Computed values

| formula | space group | method | ΔH_mix relative to Nb4AsP3 (Cm) and Ta4AsP3 (Cm) [meV per atom] |
|---|---|---|---|
| monoclinic AsNbP3Ta3 | No. 8 | SOGGA | 0.362 |